With r2SCAN meta-GGA, we obtain for YbNiH3 (space group Pm-3m) a ρ_calc of 9.20 g/cm3, an energy above the convex hull of competing phases of 13 meV atom⁻¹, a cohesive energy Ec of 3.28 eV atom⁻¹ and an electronic DOS g(EF) of 0.43 per eV per atom.
Calculations on Ba2ZrO3F2 (space group Imm2) with r2SCAN+rVV10 yield a ρ_calc of 5.70 g/cm3 and a cohesive energy Ec of 6.32 eV atom⁻¹.
Calculations on CaMn2Sb2 (space group P-3m1) with r2SCAN meta-GGA yield a ρ_calc of 4.95 g/cm3 and a cohesive energy Ec of 3.37 eV atom⁻¹.
With r2SCAN meta-GGA, we obtain for Rb2MnF6 (space group Fm-3m) a ρ_calc of 3.72 g/cm3, an energy above the convex hull of competing phases of -61 meV atom⁻¹ and a cohesive energy Ec of 4.12 eV atom⁻¹. Experiment gives Rb2MnF6 (Fm-3m) a density of 3.73 g/cm³ (cubic, K2PtCl6 type, X-ray density).
Calculations on HfGeTe4 (space group Cmc21) with r2SCAN+rVV10 yield a ρ_calc of 7.10 g/cm3, an energy above the convex hull of competing phases of -14 meV atom⁻¹ and a cohesive energy Ec of 3.99 eV atom⁻¹. As measured, it has a density of 7.35 g/cm³ (orthorhombic, 113 K, X-ray density).
Calculations on BeSnF4 (space group C222_1) with r2SCAN meta-GGA yield a ρ_calc of 3.80 g/cm3, an energy above the convex hull of competing phases of 21 meV atom⁻¹ and a cohesive energy Ec of 4.69 eV atom⁻¹.
Calculations on LaAl2Ge2 (space group P-3m1) with r2SCAN meta-GGA yield a ρ_calc of 4.99 g/cm3, an energy above the convex hull of competing phases of -34 meV atom⁻¹, a cohesive energy Ec of 4.32 eV atom⁻¹ and an electronic DOS g(EF) of 0.35 per eV per atom.
Calculations on NaHg (space group Cmmm) with r2SCAN meta-GGA yield a ρ_calc of 7.39 g/cm3, an energy above the convex hull of competing phases of -17 meV atom⁻¹, a cohesive energy Ec of 1.03 eV atom⁻¹ and an electronic DOS g(EF) of 0.36 per eV per atom.
With r2SCAN meta-GGA, we obtain for ZrNbTlC (space group P-3m1) a ρ_calc of 9.62 g/cm3, a cohesive energy Ec of 6.01 eV atom⁻¹ and an electronic DOS g(EF) of 0.28 per eV per atom.
Calculations on AgYOS (space group P4/nmm) with r2SCAN+rVV10 yield a ρ_calc of 6.02 g/cm3, an energy above the convex hull of competing phases of 63 meV atom⁻¹ and a cohesive energy Ec of 5.57 eV atom⁻¹.
Calculations on copper(I) selenide (space group P4_32_12) with r2SCAN+rVV10 yield a ρ_calc of 7.10 g/cm3 and a cohesive energy Ec of 3.74 eV atom⁻¹. Experimentally, Cu2Se (phase not stated) has a cohesive energy of 3.34 eV per atom (heats of formation). Experimentally, Cu2Se (β, CaF2 type, Fm-3m) has a density of 6.75 g/cm³.
Calculations on Ag2ZrCl6 (space group P-31m) with r2SCAN+D4 yield a ρ_calc of 3.98 g/cm3 and an energy above the convex hull of competing phases of -6 meV atom⁻¹.
Calculations on Si2ICl (space group P3m1) with r2SCAN+rVV10 yield a ρ_calc of 3.24 g/cm3, an energy above the convex hull of competing phases of 111 meV atom⁻¹ and a cohesive energy Ec of 3.59 eV atom⁻¹.
With r2SCAN+rVV10, we obtain for rubidium tetrachloroplatinate (space group P4/mmm) a ρ_calc of 3.87 g/cm3, an energy above the convex hull of competing phases of 28 meV atom⁻¹ and a cohesive energy Ec of 3.49 eV atom⁻¹.
Calculations on silver metavanadate (space group R3c) with r2SCAN+rVV10 yield a ρ_calc of 6.25 g/cm3, an energy above the convex hull of competing phases of 76 meV atom⁻¹ and a cohesive energy Ec of 5.14 eV atom⁻¹. When AgVO3 (orthorhombic) is measured, the density is 5200 kg/m³.
With r2SCAN meta-GGA, we obtain for BaPtPH (space group P213) a ρ_calc of 8.03 g/cm3, a cohesive energy Ec of 4.19 eV atom⁻¹ and an electronic DOS g(EF) of 0.375 per eV per atom.